silicon dangling bond back-bonded to three oxygen atoms near the interface of SiO2 with Si0.75Ge0.25(001) coherently strained to Si, 3.6 Å into the amorphous SiO2 from interface 2, total charge 0, reaction: Si-H + HF → Si-F + H2 by r²SCAN (remark: one path at one site in one model; the products have a lower arrangement; only H's modes are counted; not checked against measurements) => zero-point energy correction to the forward activation energy, with hydrogen -0.140 eV, ΔE_ZPE‡ (forward, D) -0.099 eV, zero-point shift of the backward barrier, protium 0.048 eV, change in reverse barrier height due to zero-point energy, D case 0.034 eV, ZPE(final state) − ZPE(initial state), H isotope -0.188 eV, ZPE(final state) − ZPE(initial state), D isotope -0.133 eV
near-interface oxygen vacancy in a-SiO2/a-InGaZnO4, structural model 2, 5.4 Å into the amorphous SiO2 from interface 1, total charge 0, reaction: Si-Si + HF → Si-F + H-Si by r²SCAN (remark: one path at one site in one model; only H's modes are counted; not checked against measurements) => zero-point energy correction to the forward activation energy, with hydrogen -0.132 eV, ΔE_ZPE‡ (forward, D) -0.094 eV, zero-point shift of the backward barrier, protium -0.109 eV, change in reverse barrier height due to zero-point energy, D case -0.077 eV, ZPE(final state) − ZPE(initial state), H isotope -0.024 eV, ZPE(final state) − ZPE(initial state), D isotope -0.017 eV
near-interface O vacancy in a-Al2O3/β-Ga2O3(-201), 1.0 Å into the amorphous Al2O3 from interface 2, total charge +1, reaction: H in the O vacancy → the vacancy + H on a nearby anion by r²SCAN (remark: one path at one site in one model; only H's modes are counted, with one too many at the saddle; not checked against measurements) => zero-point energy correction to the forward activation energy, with hydrogen -0.026 eV, ΔE_ZPE‡ (forward, D) -0.018 eV, zero-point shift of the backward barrier, protium -0.133 eV, change in reverse barrier height due to zero-point energy, D case -0.094 eV, ZPE(final state) − ZPE(initial state), H isotope 0.107 eV, ZPE(final state) − ZPE(initial state), D isotope 0.076 eV
an O vacancy near the interface of amorphous HfO2 on amorphous InGaZn4O7, 0.9 Å into the amorphous InGaZn4O7 from interface 2, total charge +1, reaction: H in the O vacancy → the vacancy + H on a nearby anion by r²SCAN (remark: one path at one site in one model; an end point may not be fully relaxed; only H's modes are counted; not checked against measurements) => zero-point energy correction to the forward activation energy, with hydrogen -0.066 eV, ΔE_ZPE‡ (forward, D) -0.046 eV, zero-point shift of the backward barrier, protium -0.178 eV, change in reverse barrier height due to zero-point energy, D case -0.126 eV, ZPE(final state) − ZPE(initial state), H isotope 0.112 eV, ZPE(final state) − ZPE(initial state), D isotope 0.080 eV
regular Ga-O bond near the interface of amorphous SiO2 on β-Ga2O3(010), 1.5 Å into the β-Ga2O3 from interface 1, total charge 0, reaction: Ga-O + H2 → Ga-H + H-O by r²SCAN (remark: one path at one site in one model; only H's modes are counted; not checked against measurements) => zero-point energy correction to the forward activation energy, with hydrogen 0.017 eV, ΔE_ZPE‡ (forward, D) 0.012 eV, zero-point shift of the backward barrier, protium -0.019 eV, change in reverse barrier height due to zero-point energy, D case -0.013 eV, ZPE(final state) − ZPE(initial state), H isotope 0.036 eV, ZPE(final state) − ZPE(initial state), D isotope 0.025 eV
Si3≡Si• dangling bond near the HfSiO4/Si(001) interface, 0.5 Å into the Si from interface 2, the lower (001) face of Si against HfSiO4, total charge +1, reaction: Si-H + H on an anion → bare Si + H2 by r²SCAN (remark: one path at one site in one model; the H2 is bound to the site; the end is hardly a minimum; the reactants have a lower arrangement; only H's modes are counted, with one too many at the saddle; the same calculation in HSE06 missed its lab check) => zero-point energy correction to the forward activation energy, with hydrogen -0.137 eV, ΔE_ZPE‡ (forward, D) -0.097 eV, zero-point shift of the backward barrier, protium 0.003 eV, change in reverse barrier height due to zero-point energy, D case 0.002 eV, ZPE(final state) − ZPE(initial state), H isotope -0.140 eV, ZPE(final state) − ZPE(initial state), D isotope -0.099 eV
Si dangling bond with mixed back-bonding (two C, one N) near nitrided-SiO2-covered 4H-SiC(11-20), 0.6 Å into the 4H-SiC from interface 1, total charge 0, reaction: Si-H → H in one of that atom's back bonds by r²SCAN (remark: one path at one site in one model; the bonds that change differ from those named; only H's modes are counted; the same calculation in HSE06 missed its lab check) => zero-point energy correction to the forward activation energy, with hydrogen -0.056 eV, ΔE_ZPE‡ (forward, D) -0.040 eV, zero-point shift of the backward barrier, protium -0.086 eV, change in reverse barrier height due to zero-point energy, D case -0.061 eV, ZPE(final state) − ZPE(initial state), H isotope 0.030 eV, ZPE(final state) − ZPE(initial state), D isotope 0.021 eV
an O vacancy near the interface of amorphous Al2O3 on amorphous InGa3Zn2O8, 1.7 Å into the amorphous InGa3Zn2O8 from interface 2, total charge +1, reaction: H in the O vacancy → the vacancy + H on a nearby anion by r²SCAN (remark: one path at one site in one model; an end point may not be fully relaxed; the path dips below its end; only H's modes are counted; not checked against measurements) => zero-point energy correction to the forward activation energy, with hydrogen -0.062 eV, ΔE_ZPE‡ (forward, D) -0.044 eV, zero-point shift of the backward barrier, protium -0.171 eV, change in reverse barrier height due to zero-point energy, D case -0.121 eV, ZPE(final state) − ZPE(initial state), H isotope 0.109 eV, ZPE(final state) − ZPE(initial state), D isotope 0.077 eV